Calculations on Ca on Ga's site next to a vacancy of Ga in wurtzite GaN (space group P63mc) (net spin 2 μB at charge -2 and 1 μB at charge -3) with r²SCAN (remark: one charge is never the lowest (negative U); the pair isn't bound at some charges; such values missed their lab check) yield a Franck–Condon energy E_FC in final charge state -2, from the ground-state geometry of initial charge state -3 of 0.35 eV, a Huang–Rhys factor on the q = -2 potential energy surface, starting from the q = -3 structure of 8.1, a ħΩ (charge -2, -2/-3 configuration coordinate) of 31 meV, a Franck–Condon energy E_FC in final charge state -3, from the ground-state geometry of initial charge state -2 of 0.42 eV, a Huang–Rhys factor on the q = -3 potential energy surface, starting from the q = -2 structure of 9.2 and a ħΩ (charge -3, -2/-3 configuration coordinate) of 36 meV. Calculations on Y_Si in 4H-carborundum (4H phase, silicon k position, net charge -1 on the defect) with HSE06 (partly with r²SCAN force constants) + T-matrix (remark: not checked against measurements; the defect's scattering is probably a little low; a charged defect's resonance can depend on the cell's size; from a small supercell, whose images affect the defect strongly) yield a first (lowest) phonon-scattering resonance frequency, from phase shifts, whether sharp or broad of 3.8 THz. With optB88-vdW//rev-vdW-DF2, we obtain for the reaction Zr(CH2)(CH3)* → Zr(CH3)* + CH2* on Al-terminated D0₂₃-ZrAl3(110) (remark: the same calculation in rev-vdW-DF2 missed its lab check; the saddle has no imaginary mode on a rigid slab) an energy barrier for the surface reaction from the adsorbed initial state of 0.86 eV. Calculations on gaseous ZrEt4 (name: tetraethylzirconium) with binary-encounter-Bethe (BEB) theory on G0W0 levels//ωB97X-D3(BJ) (remark: not checked against measurements) yield a total electron impact ionisation cross-section at 70 eV of 31.4 Å², a total electron impact ionisation cross-section at 100 eV of 30.1 Å², a total electron impact ionisation cross-section at 200 eV of 23.3 Å², a total electron impact ionisation cross-section at 500 eV of 13.4 Å² and a total electron impact ionisation cross-section at 1000 eV of 8.08 Å². Calculations on the reaction BCl3(g) + H* → BCl2* + HCl(g) (exchange with a surface group; the two bonds swap partners) at a surface Sn atom next to Ge on hydrogen-covered germanium (001) 2×1 surface (2.56 nm² simulation cell) with HSE06-D3(BJ)//r²SCAN+rVV10 (remark: not checked against measurements) yield a transition-state energy relative to the adsorbed state of 1.50 eV, a ΔE_TS with reactants at infinite separation as reference of 0.97 eV, a reverse barrier height with respect to the products in their adsorbed state of 0.76 eV and an overall activation energy, largest rise from any state to a later one, with desorption included of 1.50 eV. With ωB97M-V/SMD//B3LYP-D4, we obtain for In–P bond cleavage in In(OH)2(H2O)-PH2 (a cluster model of InP) by OH⁻ in aqueous solution (no extra explicit H2O, [etchant] = 1 M, hydrolytic pathway) (remark: this method missed its lab check; includes the metal's uptake of water; the metal may hold too few waters; with so few waters the separated reactants lie too high, so the etchant seems too reactive) a ΔE_elec of the reactant complex vs. separated reactants of -116.0 kJ/mol, an electronic energy of TS1 relative to separated reactants, In–O forming and In–P breaking of -4.8 kJ/mol, an electronic energy of the intermediate relative to the separated reactants (with the bond broken and no new group other than water on the metal) of -5.4 kJ/mol, an electronic energy of the second saddle point (H transfer) relative to the separated-reactant asymptote of 0.9 kJ/mol and an electronic energy change from the isolated reactants to the product complex of -70.1 kJ/mol. Calculations on the solution-phase reaction HF + GeF(OH)(SiH3)2 → GeF2(OH)(SiH3) + SiH4 (solvent: water) (1 mol dm⁻³ in pure water, undissociated forms, no explicit solvent) with PBE0-D3(BJ)/SMD//B3LYP-D4 (remark: checked against only a few measurements; the continuum hydrates HF too weakly) yield a change in Gibbs energy on reaction at 25 °C of -51.1 kJ/mol. With r²SCAN, we obtain for P63mc 4H-SiC with 1.56% substitution of C by Bi (7.6×10²⁰ cm⁻³) (ordered array of neutral impurities on hexagonal (h) sites, 4 nearest-neighbor Si, pure host's r2SCAN lattice, local symmetry 3m, spin-orbit coupling neglected) (remark: not checked against measurements; another form is close in energy, and other methods may prefer it; the valence band edge is ill-defined) a calculated average in-gap impurity band energy relative to the VBM of 0.29 eV, a calculated minimum energy E_min of the impurity-derived gap states (vs. VBM) of 0.01 eV, a calculated E_top − E_VBM for the impurity band in the gap of 0.53 eV, an occupancy of the in-gap impurity band of 100 %, a degree of localisation on Bi of the impurity band in the gap of 26 % and a projection of the in-gap impurity band onto the atoms adjacent to Bi of 13 %. With PBEsol on rescaled r²SCAN geometries, we obtain for a free-standing [110] nanowire (d = 0.64 nm) of cubic trimolybdenum silicide (space group Pm-3n) (15-atom Mo11Si4 repeat unit, axial transport at 300 K) (remark: not checked against measurements; functionals differ widely on its moments; its moments gain little, and may vanish with more k-points) a ballistic conductance of 2.04 G₀, an area-normalized ballistic conductance of 0.504 ×10¹⁵ S/m², a ballistic conductance per unit area relative to bulk of 0.654 and a bulk-normalized conductivity (CRTA, same τ as bulk) of 0.172. With DD-r²SCAN, we obtain for Rh_Ge in diamond-cubic germanium (space group Fd-3m) (most stable configuration of each charge state) (remark: the spin is unsure) a ΔV_rel (q = -1, E_F = E_V) of -4.2 Å³, a ΔV_rel (q = -1, E_F = E_C) of -12.0 Å³, a lowest (most negative or least positive) strain derivative of the formation energy among defect orientations, (001) biaxial tension, charge state -1, Fermi level at the valence band maximum of -48 meV/%, a largest (most positive) strain derivative of the formation energy among defect orientations, (001) biaxial tension, charge state -1, Fermi level at the valence band maximum of 62 meV/%, a lowest slope of formation energy vs. tensile strain among defect orientations, uniaxial stress along [110], charge -1, Fermi level at the valence band maximum of -108 meV/% and a maximum strain derivative of the defect formation energy over orientations, uniaxial tension along [110], charge state -1, Fermi level at the VBM of 61 meV/%. With r²SCAN, we obtain for diffusion of interstitial silicon in tetragonal TiTaN2 (space group I4_1/amd) (alloy with ordered site occupancies) (remark: not checked against measurements) a relative energy of the true interstitial configuration, referenced to the most stable configuration with the atom on a host site of 0.34 eV. Calculations on the band of the Mo-C stretch of CH3 bonded to In and Mo (one mode per cell) at the reacting site after the step InMe3 → InMe2* + Me* on clean (110) surface of molybdenum (slab model with a cell area of 1.1 nm²) with r²SCAN+rVV10 (remark: such values missed their lab check in r2SCAN+rVV10; the product may have lower forms) yield a harmonic vibrational wavenumber ν̃ of 369 cm^-1 and a ν̃_harm with H replaced by ²H of 313 cm^-1. With HSE06, we obtain for the Hf_In-Zn_In associate in bixbyite diindium trioxide (space group Ia-3) (charge +1, spin 1/2, on the In site with 6 O at a mean 2.19 Å and the In site with 6 O at a mean 2.19 Å, about C1 symmetry, nucleus: Zn with 6 O at 2.06 to 2.31 Å, part of the defect, 2.08 Å from the atom with the most spin) (remark: a lower, rearranged state exists) a C_Q(⁶⁷Zn) of 9.45 MHz, an asymmetry parameter of the electric-field-gradient (EFG) tensor of 0.79, a ∫(ρ↑ − ρ↓) dV over the atom's Voronoi cell of 0.011 electrons, a spin-up minus spin-down s occupation in the atom's PAW sphere of -0.013 electrons, a p-projected spin magnetization within the atom's PAW sphere of -0.007 electrons and a d-projected spin magnetization within the atom's PAW sphere of 0.033 electrons. Calculations on a Ga atom (bonded to 5 O; 4.00 Å from the defect) at an O vacancy (charge +2; the missing O was bonded to 3 Ga; nearest metals Ga at 1.9 Å, Ga at 2.2 Å, Ga at 2.9 Å, Ga at 3.0 Å and Ga at 3.2 Å) in amorphous Ga2O3 with LAK on r²SCAN geometries (remark: such values missed their lab check; a learned potential made the glass; includes a lasting rearrangement of the glass) yield a nuclear quadrupole coupling constant C_Q of ⁷¹Ga of 8.4 MHz. Calculations on an O atom (bonded to 1 In, 2 Ga and 1 Zn; 3.92 Å from the defect) at an O vacancy with one H 4.3 Å away (charge -1; as H on metal; the missing O was bonded to 2 In and 2 Zn; the metals nearest to the vacant site are In at 1.7 Å, Zn at 1.9 Å, Zn at 2.0 Å, Zn at 2.6 Å and Zn at 3.3 Å) in amorphous In-Ga-Zn-O (In:Ga:Zn = 1:1:2) with r²SCAN (remark: such values missed their lab check; a learned potential made the glass; it may ionize in a larger cell; metals trap two of the electrons, and in HSE06 such forms are almost never as stable as charge +1; includes a lasting rearrangement of the glass) yield a ¹⁷O C_Q of 2.86 MHz and an EFG tensor asymmetry of 0.40. Calculations on the band of the bend of OH bonded to Hf and Si (one mode per cell) at the reacting site after the step Ge-O-H* + HfCl4 → Ge-O-HfCl3* + HCl (earlier: GeCl4 binds at O-H and loses Cl as HCl, then H2O replaces the grafted group's Cl with OH, releasing HCl (three times)) on hydroxylated (101) face of α-cristobalite SiO2 with 4.9 OH nm⁻² present as single silanols (slab model with a cell area of 1.6 nm²) with PBEsol (remark: such values missed their lab check in r2SCAN+rVV10; the product may have lower forms) yield a harmonic vibrational wavenumber ν̃ of 1257 cm^-1. Calculations on the TiSi2(111) surface reaction SiH3Cl* → SiH2Cl* + H* (C54 structure, Si-terminated slab, 5.9 at./nm² of preadsorbed I) (periodic surface cell of 1.36 square nanometres) with rev-vdW-DF2 (remark: this method missed its lab check on clean surfaces' barriers; the layer has a lower arrangement that the search missed; the saddle has no imaginary mode on a rigid slab; the surface itself rearranges; the layer rearranges into a higher form than its reference, and a lower one may exist) yield an energy barrier for the surface reaction from the adsorbed initial state of 0.53 eV. Calculations on Ba_Al in cubic Al4Sb3As (space group P-43m) (alloy with ordered site occupancies) with r²SCAN+rVV10 with HSE06 band edges (remark: this method missed its lab check on levels) yield a zero-phonon line energy E_ZPL for capture of an electron by the defect with charge 0 of 0.76 eV, a d_FC (electron capture, initial charge state 0) of 0.17 eV, a mean phonon energy ħω for electron capture at q = 0 of 20 meV, a classical energy barrier to non-radiative electron capture by the defect in charge state 0 of 0.53 eV and an emission FWHM at 300 K for electron capture in charge state 0 of 0.22 eV. With LAK on r²SCAN geometries, we obtain for an In atom (with a share of the trapped electrons; neighbours O at 2.17, 2.17, 2.22 and 2.32 Å; nearest metal Zn at 2.74 Å; 2.77 Å from the defect) at interstitial H (charge -1; as a hydroxyl; nearest metals Zn at 2.4 Å, Zn at 2.5 Å, Zn at 2.7 Å, Zn at 2.8 Å and In at 2.8 Å) in amorphous In-Zn oxide (In:Zn = 1:5) (remark: such values missed their lab check, which had only other elements; a learned potential made the glass; it may ionize in a larger cell; metals trap two of the electrons, and in HSE06 such forms are almost never as stable as charge +1; includes a lasting rearrangement of the glass) a ¹¹⁵In NQCC (C_Q) of 149 MHz and an EFG tensor asymmetry of 0.72. With r²SCAN, we obtain for a free-standing (111) slab, 5 nm thick, of cubic gold (space group Fm-3m) (21-atomic-layer film with current flowing along [1-21] at 300 K) (remark: not checked against measurements) a ballistic conductance per unit width at E − E_F = -0.2 eV of 52.0 G₀/nm, a ballistic conductance per unit width at E − E_F = -0.1 eV of 52.8 G₀/nm, a ballistic conductance per unit width at E − E_F = +0.1 eV of 54.0 G₀/nm and a ballistic conductance per unit width at E − E_F = +0.2 eV of 54.4 G₀/nm. Calculations on the Hf_La-H_i associate in A-type lanthanum sesquioxide (charge +2, on the O site with 4 La at 2.37 to 2.45 Å, atom: Hf with 5 O at 2.01 to 2.12 Å and 1 H at 2.51 Å, part of the defect) with PBEsol ΔSCF on r²SCAN geometries (remark: such values missed their lab check, which had only other elements; the frozen core may make Hf's shifts 10 to 20% too large) yield a Hf 4f BE shift referenced to the hafnium-on-lanthanum defect with charge +1 of 0.01 eV. With r²SCAN+rVV10, we obtain for SiH(NMe2)3 adsorbed on bare GaAs(110) (adsorbed without dissociation, 0.74/nm²) (remark: this method missed its lab check) a ΔE_ads (negative means binding) of -1.03 eV. With DD-r²SCAN, we obtain for the Ga_Hf-Y_Zr associate in hafnium zirconate (space group Pc) (ordered alloy, ground-state structure in each charge state) (remark: the pair may not be bound; not checked against measurements) a ΔV_rel (q = -2, E_F = E_V) of 6.5 Å³, a ΔV_rel (q = -2, E_F = E_C) of 2.2 Å³, a ∂E^f/∂ε_biax, (001) plane, tensile ε > 0, q = -2, E_F = VBM of -98 meV/% and a strain sensitivity of the charged-state formation energy at the VBM, q = -2, uniaxial tensile stress along [100], signed per unit tensile strain of -1 meV/%. Calculations on Ga–O bond scission in GaCl2(H2O)-OGa(OH)2(H2O), a molecular model of Ga2O3, via acidic hydrolysis with H3O⁺ in water (hydrolysis in 1 M etchant with 3 extra explicit solvent waters) with LC-ωPBE-D3(BJ)/SMD//B3LYP-D4 (remark: this method missed its lab check; includes the metal's uptake of water; the metal may hold too few waters; forms with a further bridge, which can be much lower, were left out) yield a ΔG of the reactant complex vs. separated reactants (25 °C) of -6.4 kJ/mol, an activation free energy ΔG‡ for breaking the Ga-O bond at 25 °C (referenced to infinitely separated reactants) of 20.1 kJ/mol and a Gibbs free energy change from the separated reactants to the product complex at 25 °C of 5.2 kJ/mol.